Simulation summary

According to PBE0-D3(BJ), the gas-phase reaction CH2Br2 → CH2Br + Br has a bond dissociation energy at 298 K (as an enthalpy) of 266.3 kJ/mol and a reaction entropy at 298 K and 1 bar of 142 J/(mol K). According to r2SCAN-D4//PBE0-D3(BJ), the gas-phase reaction BHEt2 → BHEt + Et (remark: not checked against measurements) has a bond dissociation energy at 298 K (as an enthalpy) of 387.6 kJ/mol. According to ωB97M(2)//PBE0-D3(BJ), the gas-phase reaction AsPh3 → AsPh2 + Ph (remark: not checked against measurements) has a bond dissociation energy at 298 K (as an enthalpy) of 320.1 kJ/mol. According to r2SCAN-D4//PBE0-D3(BJ), the gas-phase reaction CuI2 → CuI + I (remark: spin-orbit coupling is treated only roughly) has a bond dissociation energy at 298 K (as an enthalpy) of 221.3 kJ/mol.